{"formula": "isolated neutral Mg–Ir diatomic system", "case": "most stable electronic state found, plus sign indicates excess positive charge on the Ir side", "xc": "scalar-relativistic r2SCAN", "dipole moment at R = 0.6 Å [D]": 2.74, "dipole moment at R = 0.7 Å [D]": 1.62, "dipole moment at R = 0.8 Å [D]": 0.50, "dipole moment at R = 0.9 Å [D]": 0.70, "dipole moment at R = 1 Å [D]": 1.48, "dipole moment at R = 1.1 Å [D]": 2.09}
{"formula": "reaction Ti(N(CH3)2)Cl* → TiCl* + N(CH3)2* on Si-terminated C49-TiSi2(021) (axes a < c < b)", "xc": "rev-vdW-DF2", "remark": "this method puts whole depositions too far uphill", "reaction energy E_rxn, non-interacting separate adsorbates [eV]": -0.22}
{"formula": "amorphous TiO2 surface with an OH density of 4.1 nm⁻²", "case": "reaction O-H* + Hf(NMe2)4 → O-Hf(NMe2)3* + HNMe2 (Hf(NMe2)4 = tetrakis(dimethylamido)hafnium) at a full inhibitor layer of acetic acid (bound by AcOH + OH* → C2H3O2* + H2O; 4.1 per nm²), less one molecule per cell,, 1.46 nm² supercell, gas pressure 10 Pa", "xc": "transition-state theory on r2SCAN+rVV10", "remark": "not checked against measurements; from a constrained structure, not a true saddle; one patch of a glass that a learned potential made; with estimated vibrations", "log10 of the net rate per site in s⁻¹ at 150 °C, ignoring competing reactions": 4.1, "log10 of the net rate per site in s⁻¹ at 250 °C, ignoring competing reactions": 4.1, "log10 of the net rate per site in s⁻¹ at 350 °C, ignoring competing reactions": 3.3}
{"formula": "gas-phase dissociation SnCp2 → SnCp + Cp", "xc": "ωB97M-V//ωB97X-D3(BJ)", "remark": "not checked against measurements", "bond strength (BDE, 0 K) [eV]": 2.72}
{"formula": "the aqueous conversion of [Cu(C3H4N2)(H2O)3]⁺ (roughly seesaw, singlet, ligand bound by 1 ring N, protonated at ring N) to [Cu(C3H4N2)(H2O)2]⁺ (T-shaped, singlet, ligand bound by 1 ring N, protonated at ring N)", "case": "balanced by liquid water; ligand, in any protonation state: pyrazole", "xc": "LC-ωPBE-D3(BJ)/SMD//B3LYP-D4 with no outer waters", "remark": "not checked against measurements", "standard Gibbs free energy change at 25 °C [kJ/mol]": -12.0}
{"formula": "the third intermediate in the aqueous cleavage of the Si-N bond of Si(NH2)3-N(CH3)SiH3 (a cluster model of SiCN) by HF with H3O⁺", "case": "3 further explicit waters, etchant at 1 mol/L, its parts already together, associative path; at this point: adduct", "xc": "B3LYP-D4/C-PCM", "Si–N(leaving group) distance [Å]": 1.782}
{"formula": "bare Ru(0001)", "case": "(1-ethyl-1,4-cyclohexadiene)(ethylbenzene)ruthenium adsorbed on a full inhibitor layer of 3-hexyne (bound by hexyne → C6H9* + ½ H2; 3.2 per nm²), less one molecule per cell,, 1.57 nm² cell", "xc": "r2SCAN+rVV10", "remark": "not checked against measurements", "molecular ΔE_ads (negative for binding) [eV]": -0.69}
{"formula": "loss of Cl⁻ from HfCl4 on gas-phase electron attachment to leave neutral HfCl3", "xc": "PBE0-D3(BJ)//ωB97X-D3(BJ)", "remark": "not checked against measurements", "0 K thermochemical limit for the reaction [eV]": 1.66}
{"formula": "Sn at the coincidence boundary between Cu (111) and 3C-SiC (-1-1-1) terminated by C", "case": "one solute atom per 0.72 nm², with SiC strained -1.4% and -1.4% to fit a 13:9 surface-cell match at 13.9° rotation", "xc": "DFT (PBEsol)", "remark": "not checked against measurements; an idealized interface, with no sites tried inside the SiC", "segregation energy at the most stable site, relative to a substitutional site in bulk Cu (negative = favorable segregation) [eV]": -0.24}
{"formula": "the aqueous reaction H2O + Si(OH)(OSiH3)(NHSiH3)2 → SiH3(NH2) + Si(OH)2(OSiH3)(NHSiH3)", "case": "undissociated molecules at 1 mol/L in pure water, no explicit solvent", "xc": "ωB97M-V/SMD//B3LYP-D4", "remark": "checked against only a few measurements", "G(products) − G(reactants) at 25 °C [kJ/mol]": -36.0, "electronic reaction energy ΔE [kJ/mol]": -17.5}
{"formula": "gaseous CoH(CO)3⁻", "case": "doublet, anion of: tricarbonylhydridocobalt", "xc": "ωB97X-D3(BJ)", "Co partial atomic charge (Hirshfeld) [e]": -0.20, "H partial atomic charge (Hirshfeld) [e]": -0.11, "charge per CO ligand (Hirshfeld) [e]": -0.23, "Hirshfeld atomic spin population of cobalt": 0.77, "Hirshfeld atomic spin population of hydrogen": 0.00, "Hirshfeld α − β electron population per carbonyl ligand": 0.08}
{"formula": "Rh(CH2CHCH2)3* → Rh(CH2CHCH2)2(CH2CHCH)* + H* on Rh(211)", "xc": "RPBE//rev-vdW-DF2", "remark": "this method puts whole depositions too far uphill", "reaction energy E_rxn, non-interacting separate adsorbates [eV]": -0.36}
{"formula": "Si-I", "case": "point defect Mn_Si, μ_tot(q = 0) = 3 μB, μ_tot(q = -1) = 4 μB", "xc": "hybrid DFT (HSE06)", "remark": "may be a broken-symmetry spin state; from an extrapolated curve; such barriers missed their lab check, and real ones can be far lower", "electron capture barrier E_b (classical, CCD, initial charge state q = 0) [eV]": 0.46, "classical hole capture barrier at charge -1 from the configuration coordinate diagram [eV]": 0.65}
{"formula": "dissociation of gas-phase OsBr2⁺ into OsBr⁺ and Br", "xc": "ωB97M-V//ωB97X-D3(BJ)", "remark": "not checked against measurements; includes a large, rough spin-orbit shift", "D(0 K) [eV]": 2.76}
{"formula": "amorphous In-Ga-Zn oxide (In:Ga:Zn = 1:4:1)", "case": "In atom (neighbours O at 2.10, 2.18, 2.32 and 2.35 Å; H at 2.04 Å; nearest metal Ga at 2.95 Å; 1.84 Å from the defect) at an O vacancy holding one H (charge 0; as H on metal; the missing O was bonded to 1 In, 1 Ga and 1 Zn; nearest metals Ga at 1.7 Å, In at 1.8 Å, Zn at 2.1 Å, Ga at 3.5 Å and Zn at 3.6 Å)", "xc": "HSE06 on r2SCAN geometries", "remark": "not checked against measurements; a learned potential made the glass; it may ionize in a larger cell; this method's Ga and In couplings were 30 to 70% too small in two measured radicals; the isotropic part lacks core polarization; this form is never the stable one in HSE06", "¹¹⁵In isotropic hyperfine coupling constant [MHz]": 1879, "A_min(¹¹⁵In) (hyperfine principal value of smallest magnitude) [MHz]": 1817, "middle eigenvalue of the In-115 hyperfine matrix (ordered by magnitude) [MHz]": 1828, "principal value of A(¹¹⁵In) with the largest magnitude [MHz]": 1994}
{"formula": "Ge–Si bond oxidation in Ge(SiH3)(OH)2-SiH3 (SiGe model cluster) by aqueous HO2⁻", "case": "stepwise oxidation mechanism, 3 additional explicit waters, etchant concentration 1 mol/L", "xc": "ωB97M-V/SMD//B3LYP-D4", "remark": "this method missed its lab check", "electronic complexation energy (reactant complex minus separated reactants) [kJ/mol]": -43.0, "electronic energy of the first intermediate (adduct) relative to the separated reactants [kJ/mol]": -56.3, "electronic energy of the second transition state relative to the separated reactants (Si-O forms and Ge-O breaks) [kJ/mol]": -43.7, "electronic energy of the second intermediate relative to the separated reactants (with the bond whole) [kJ/mol]": -66.5, "E_elec(TS3, Ge–Si cleavage) − ΣE_elec(isolated reactants) [kJ/mol]": -54.8, "electronic energy of the third intermediate relative to the separated reactants (with the bond broken and nothing in its place) [kJ/mol]": -84.7}